DFT results

## Zn4S3Te [R3m], neutral Zn vacancy (site 1 of 4), 32-atom cell, from the pure elements
r2SCAN+D4 results
remark: doubtful
formation enthalpy: 2.5 eV

## InAlS3, P(S) (site 1 of 3) in a sheet, 1 in 24
DFT (LDA) results
remark: doubtful
electron affinity: 6.0 eV